Compound & Space group & Case & Functional & Remark & Result \\
\hline
Cd5ZnS4Se2 & Cm & V_Cd[0] defect (site 4 of 5), 24-site supercell & HSE06 hybrid DFT & doubtful & net spin moment of the cell 2 μB \\
Ga8As7Sb & Pm & neutral Ga vacancy (site 2 of 8), 32-atom cell & r2SCAN meta-GGA & doubtful: the moment doesn't fit the electron count, so bands are partly filled on this k-mesh & net spin moment of the cell 0.782 μB; largest spin moment on one atom 0.115 μB \\
MgCd2Zn4O7 & Cm & V_Cd[0] defect (site 2 of 2), 42-site supercell & LDA+U & doubtful: the moment doesn't fit the electron count, so bands are partly filled on this k-mesh & net spin moment of the cell 1.526 μB; largest spin moment on one atom 0.069 μB \\
kesterite Cu2ZnGeS4 & I-4 & Mn substituting for Zn, 1 in 5 & r2SCAN+rVV10 & - & net spin moment of the cell 5 μB; largest spin moment on one atom 4.245 μB \\